* pristine In₀.₅Ga₀.₅As(110), recoil ejection of In from the surface, In recoil at polar 25° from the outward normal, random open azimuth, In 0.71 Å below the topmost atom with 3 bonds to surface As atoms, 1.46 nm² slab cell, 0 K: DFT (r2SCAN) mean In-As bond length between it and the substrate before the kick 2.60 Å, initial Bader charge of the In recoil atom 0.72 e, pre-recoil average Bader net charge of the arsenic atoms bonded to it -0.68 e